Formula; Space group; Method; Remark; Energy relative to the composition-weighted average of TiO2 and SnO2 in their I41/amd forms [meV atom⁻¹]
orthorhombic Ti3SnO8; C222, orthorhombic; HSE06; doubtful: it includes the strain energy of another functional's geometry; 21.33
TiSnO4; I-4m2; r2SCAN; -; 37.92
orthorhombic TiSn3O8; C222, orthorhombic; HSE06; doubtful: it includes the strain energy of another functional's geometry; 17.81